First-principles data

Task: estimate the the RPA on formation and cohesion (on PBEsol's orbitals) result for LaRhPtGeSi [P4/nmm].
Answer: RPA formation energy -1.03 eV atom⁻¹

Q: What does the RPA on formation and cohesion (on PBEsol's orbitals) give for half-Heusler MgAuSn (remark: from white Sn)?
A: The RPA formation energy is -0.46 eV atom⁻¹.

Q: What does the RPA on formation and cohesion (on PBEsol's orbitals) give for zinc-blende AlSb?
A: The RPA formation energy is -0.29 eV atom⁻¹ and the E_coh (RPA) is 3.24 eV atom⁻¹.
Experiment gives it a formation enthalpy of -0.26 eV/atom and a cohesive energy of 160 kcal/mol (ZnS type, atomization enthalpy at 298 K, thermochemical cycle).

Task: estimate the the RPA on formation and cohesion (on PBE's orbitals) result for Li2ZrN2 [P-3m1].
Answer: RPA formation energy -1.23 eV atom⁻¹ and E_coh (RPA) 4.91 eV atom⁻¹

Q: What does the RPA on formation and cohesion (on PBEsol's orbitals) give for TiCuAl2 [P4/mmm] (remark: from hcp Ti)?
A: The RPA formation energy is -0.38 eV atom⁻¹.

Q: What does the RPA on formation and cohesion (on PBEsol's orbitals) give for CaNi2Ge2 [I4/mmm]?
A: The RPA formation energy is -0.50 eV atom⁻¹.

Task: estimate the the RPA on formation and cohesion (on PBEsol's orbitals) result for LaAuIn [P-62m] (remark: from fcc In).
Answer: RPA formation energy -0.77 eV atom⁻¹

Q: What does the RPA on formation and cohesion (on PBEsol's orbitals) give for La3Ag4Si4 [Immm]?
A: The RPA formation energy is -0.50 eV atom⁻¹.

Task: estimate the the RPA on formation and cohesion (on PBEsol's orbitals) result for LaGaSi [I41md].
Answer: RPA formation energy -0.77 eV atom⁻¹

Task: estimate the the RPA on formation and cohesion (on PBEsol's orbitals) result for Li5Ca3MnN6 [P31m] (remark: from α-Mn).
Answer: RPA formation energy -0.63 eV atom⁻¹

Q: What does the RPA on formation and cohesion (on PBE's orbitals) give for SrNiH3 [Pm-3m]?
A: The RPA formation energy is -0.36 eV atom⁻¹ and the E_coh (RPA) is 2.87 eV atom⁻¹.

Task: estimate the the RPA on formation and cohesion (on PBEsol's orbitals) result for InS [Pnnm] (remark: from fcc In).
Answer: RPA formation energy -0.64 eV atom⁻¹
In the lab, InS (Pnnm) shows a formation enthalpy of -33.6 kcal/mol (298 K, combustion calorimetry).

Q: What does the RPA on formation and cohesion (on PBEsol's orbitals) give for NaCuO2 [C2/m]?
A: The RPA formation energy is -1.10 eV atom⁻¹ and the E_coh (RPA) is 3.36 eV atom⁻¹.

Task: estimate the the RPA on formation and cohesion (on PBEsol's orbitals) result for AuCu3-type ScIn3 (remark: from fcc In).
Answer: RPA formation energy -0.34 eV atom⁻¹

Q: What does the RPA on formation and cohesion (on PBEsol's orbitals) give for Li4Pd [I4/m]?
A: The RPA formation energy is -0.22 eV atom⁻¹ and the E_coh (RPA) is 2.10 eV atom⁻¹.

Task: estimate the the RPA on formation and cohesion (on PBEsol's orbitals) result for Ca2ZnGe [P21/m].
Answer: RPA formation energy -0.49 eV atom⁻¹ and E_coh (RPA) 2.44 eV atom⁻¹